Formula; Space group; Theory; Result
cubic Mn7Co; #229; DFT-r2SCAN; "plasma frequency 4.21 eV; rms Fermi velocity 3.29 ×10⁵ m/s; resistivity times mean free path 10.1 ×10⁻¹⁶ Ω m²; spin polarisation of current 15 %"
cubic ScZrPd2; #225; DFT-r2SCAN; "states at the Fermi level per eV per atom of its element (Sc 3d) 0.79; states at the Fermi level per eV per atom of its element (Zr 4d) 1.33; states at the Fermi level per eV per atom of its element (Pd 4d) 0.25"
Ag2NpI8; C2/m; r2SCAN+rVV10; "mean Bader charge (Ag) 0.30 e; mean Bader charge (Np) 1.88 e; mean Bader charge (I) -0.31 e"
trigonal RbCr(PO4)2; #147; r2SCAN+U; volume 14 Å³/atom
LiTlReCl6; P-31c; r2SCAN+rVV10; formation energy -1.3 eV/atom
orthorhombic Pt2Cu5Zn; #55; DFT-r2SCAN; "interband ε2 (0.5 eV) 18; interband ε2 (0.75 eV) 27; interband ε2 (1 eV) 58; interband ε2 (1.25 eV) 44; interband ε2 (1.5 eV) 29; interband ε2 (2 eV) 17"
orthorhombic ZrFe6Al6; #71; DFT-r2SCAN; "mean Bader charge (Zr) 1.43 e; mean Bader charge (Fe) -1.27 e; mean Bader charge (Al) 1.03 e"
monoclinic K3SrCe2O6; #12; DFT-HSE06; theoretical band gap 0.6 eV
hexagonal La3Pd3Au2; #189; DFT-r2SCAN; states at Fermi level with spin-orbit coupling 0.36 per eV per atom
orthorhombic La5PdGa2; #55; DFT-r2SCAN; "reflectance (450 nm) 55 %; reflectance (550 nm) 59 %; reflectance (633 nm) 59 %; reflectance (650 nm) 59 %"
rhombohedral CaPd2Pt; #166; DFT-r2SCAN; resistivity times mean free path along worst axis 22.2 ×10⁻¹⁶ Ω m²
orthorhombic CuAl3; #62; DFT-r2SCAN; "mean Bader charge (Cu) -3.07 e; mean Bader charge (Al) 1.02 e"
tetragonal ordered Mg0.5Zn0.5Zr; #99; DFT-r2SCAN; "permittivity at 633 nm (ε1) -1.8; permittivity at 633 nm (ε2) 23"
hexagonal La7Y; #187; DFT-r2SCAN; volume 38 Å³/atom
tetragonal CaLa2Cu; #99; DFT-r2SCAN; "permittivity at 633 nm (ε1) -13; permittivity at 633 nm (ε2) 18"
monoclinic Na2CrNpO6; #14; r2SCAN+U; formation energy -2.4 eV/atom
NaTiF4; Pbcn; r2SCAN+U; "mean Bader charge (Na) 0.91 e; mean Bader charge (Ti) 2.21 e; mean Bader charge (F) -0.78 e"
tetragonal Zr2TiO6; #136; r2SCAN + spin-orbit coupling; "valence spin splitting 0.00 meV; valence spin splitting coefficient α 0.00 eV Å; conduction spin splitting 0.00 meV; conduction spin splitting coefficient α 0.00 eV Å"
tetragonal YMo2Ga2; #139; DFT-r2SCAN; volume 18 Å³/atom
monoclinic AgHgBrF2; #11; r2SCAN+rVV10; "electron mass (at 12° from a) 0.30 m_e; electron mass (at 12° from the normal to the ab plane) 0.33 m_e; electron mass (along b) 0.41 m_e"
Sr2Rh; Pnma; DFT-r2SCAN; "plasma frequency 2.65 eV; rms Fermi velocity 3.73 ×10⁵ m/s; resistivity times mean free path 27.8 ×10⁻¹⁶ Ω m²; lowest plasma frequency 2.22 eV; highest plasma frequency 3.16 eV; resistivity times mean free path along best axis 20.0 ×10⁻¹⁶ Ω m²"
YSc2MgN; P4/mmm; DFT-r2SCAN; volume 20 Å³/atom
monoclinic Ni3PtSi4; #6; DFT-r2SCAN; "elastic constant (C44) 109 GPa; elastic constant (C55) 132 GPa; elastic constant (C66) 116 GPa; elastic constant (C15) -4.8 GPa; elastic constant (C25) -3.0 GPa; elastic constant (C35) -2.6 GPa"
Mg5TiO4(BO3)2; Pmc21; DFT-r2SCAN; "electrons per atom (filled shells, Ti 3d) 1.9; band centre from the valence band top (filled shells, Ti 3d) -5.20 eV; electrons per atom (filled shells, B 2p) 1.0; band centre from the valence band top (filled shells, B 2p) -5.60 eV; electrons per atom (filled shells, O 2p) 5.2; band centre from the valence band top (filled shells, O 2p) -3.51 eV"